compound  space group  case  functional  remark  result
tetragonal Ba<sub>2</sub>SbI  P4/mmm  +2.4% biaxial strain in the (001) plane, other dimensions held  LDA+SOC  -  mean carrier speed at the Fermi energy 2.396 10⁵ m/s
orthorhombic RuB<sub>2</sub>  -  +2.4% biaxial strain in the (001) plane, other dimensions held  DFT-LDA  -  mean density of states in a window of roughly ±0.2 eV centred on E<sub>F</sub> 0.219 states/eV per atom
monoclinic PdNi<sub>3</sub>SiGe<sub>3</sub>  Pm  +2.4% uniaxial strain along [100]  DFT-LDA  -  length of lattice vector a 5.458 angstrom; lattice constant b 3.372 angstrom; c lattice constant 5.774 angstrom; ρ 8.259 g/cm³; ⟨d<sub>NN</sub>⟩ 2.334 angstrom; shortest Ni–neighbor distance in the first coordination shell 2.276 angstrom
hexagonal GeHfO<sub>4</sub>  P6<sub>3</sub>mc  -  r²SCAN+D3(BJ)  -  minimum optical phonon frequency ω<sub>min</sub> at the Γ point (imaginary modes negative) -33.11 cm^-1; average ε<sub>∞</sub> 2.212; zero-frequency electronic refractive index (directional average) 1.487; birefringence Δn (n<sub>e</sub> − n<sub>o</sub>) 0.002
tetragonal PbHgSSe  P4/mmm  -  DFT-LDA  -  mean density of states in a window of roughly ±0.2 eV centred on E<sub>F</sub> 0.312 states/eV per atom; mean carrier speed at the Fermi energy 5.817 10⁵ m/s
Hf4Zr3C3N4  I4mm  -  DFT (PBE)  -  heat of formation -1.5 eV per atom
tetragonal TiWCo<sub>2</sub>  P4/mmm  on the lattice of TiWRu2  DFT (PBE)  -  mean density of states in a window of roughly ±0.2 eV centred on E<sub>F</sub> 1.006 states/eV per atom; mean carrier speed at the Fermi energy 2.645 10⁵ m/s; spin polarization near the Fermi level 18.03 %; max. atomic spin moment m<sub>s</sub> 0.829 μB
MnNiVO4  Cmcm  -  r2SCAN meta-GGA  -  magnetization M 0.6 μB per atom
VSnSe<sub>3</sub>S  -  free-standing 2D crystal, -0.8% biaxial strain in its plane  RPBE  -  magnetization M 0.2 μB per atom
Cs2PtC2  P-3m1  -  HSE06 hybrid DFT  -  calculated lowest direct band-gap energy E<sub>dir</sub> 1.988 eV
YAl3Ga2N6  P3m1  -  MACE-MPA-0 (machine-learned potential)  -  heat of formation -0.8 eV per atom
hexagonal InAu<sub>2</sub>Sb  P-6m2  on the lattice of InCu2Sb  vdW-DF-cx  -  mean density of states in a window of roughly ±0.2 eV centred on E<sub>F</sub> 0.263 states/eV per atom; mean carrier speed at the Fermi energy 10.26 10⁵ m/s
cubic ZrSiO<sub>4</sub>  F-43m  -  DFT (PBEsol)  -  calculated lowest direct band-gap energy E<sub>dir</sub> 5.023 eV
rhombohedral IrCu<sub>6</sub>Al  R-3m  -3% biaxial strain in the (0001) plane, other dimensions held  MACE-MPA-0 (machine-learned potential)  -  strain energy 27.63 meV/atom; half-trace of the in-plane stress tensor (compression negative) -12.70 GPa
trigonal Al<sub>3</sub>As<sub>2</sub>Sb  P3m1  -  r2SCAN meta-GGA  -  length of lattice vector a 4.121 angstrom; c lattice constant 20.40 angstrom; ρ 3.902 g/cm³; ⟨d<sub>NN</sub>⟩ 2.505 angstrom; shortest Sb–neighbor distance in the first coordination shell 2.593 angstrom; longest Sb–neighbour distance in the first coordination sphere 2.670 angstrom
tetragonal Y<sub>2</sub>CuS<sub>4</sub>  I4/mmm  -  SCAN  doubtful  mean density of states in a window of roughly ±0.2 eV centred on E<sub>F</sub> 0.154 states/eV per atom